Simulation summary

Al (space group Fm-3m), Ti_Al–S_Al pair (with S off-center), supercell of 108 sites, pair distance 2.47 Å, ideal sites 2.82 Å apart, 2 shared host neighbours, S with 3 neighbouring Al
functional: r²SCAN
remark: this method missed its lab check on indium's pairs in Cu and Ag; may include binding to the vacancy beside S; the interaction reaches far, so further shells and periodic images may matter
binding energy Eb (positive values indicate an attractive interaction): 0.241 eV

Si(100)(2×1) with two Cl atoms per dimer (one on each Si), etch step (*Si)2(*SiCl)Si• + SF6(g) → (*Si)2(*SiCl)SiF + SF5(g) (the dangling bond taking F from SF6), supercell cross-section 1.18 nm²
functional: HSE06-D3(BJ)//r²SCAN+rVV10
remark: its k-points omit Γ, so the gap may be too wide
vacuum-aligned lowest unoccupied level of the product slab, free of gaseous products: -4.66 eV

RuAl(110) (clean surface), surface Ru atom (bonded to 6 Al and 4 Ru, and to Cl of the adsorbate; 0.1 Å above the adsorbate-free surface's top heavy atom; one of 2 alike) beside intact adsorbed SiHCl3, surface coverage 1.00 nm⁻²
functional: r²SCAN+rVV10
remark: at best metastable, as a reacted form is lower
smallest bond length d(Ru–Al): 2.57 Å
longest Ru–Al bond length: 2.63 Å
minimum bond distance r_min(Ru–Ru): 2.96 Å
maximum bond distance r_max(Ru–Ru): 3.05 Å
ruthenium–chlorine bond distance to the adsorbate: 2.59 Å

corundum (Al2O3), bromine-on-oxygen substitution, spin-polarized, total moment 1 μB at charge state +4 and 2 μB at charge state +3, not the lowest-energy structure but a metastable one at charge state +3
functional: HISS
remark: it has rearranged away from the named sites; one charge is never the lowest (negative U); the spin is unsure; an unsure charge correction; such values missed their lab check
vertical emission energy for radiative electron capture at charge state +4: 4.92 eV
optical ionization energy (vertical) for hole detrapping from charge +4: 4.52 eV